Formula & Space group & Functional & Principal component of the electric field gradient at the niobium site [×10²¹ V/m²] & Asymmetry parameter of the electric field gradient at Nb & abs(C$_{Q}$) for Nb [MHz] & Nb NQR frequency ν$_{NQR}$ (highest line) [MHz] & Principal component of the electric field gradient at the molybdenum site [×10²¹ V/m²] & Principal component of the electric field gradient at the ruthenium site [×10²¹ V/m²] \\
\hline
RuMoNb$_{6}$ & Pm$\bar{3}$, no. 200 & r2SCAN meta-GGA & 12.8 & 0.08 & 99.0 & 16.5 & 0.00 & 0.00 \\